| Crystal | Method | Remark | Thermochemical reaction threshold ΔE(0 K) [eV] |
|---|---|---|---|
| gas-phase reaction e + SiHI2 → SiHI + I⁺ + 2e | r2SCAN-D4//ωB97X-D3(BJ) | not checked against measurements | 12.60 |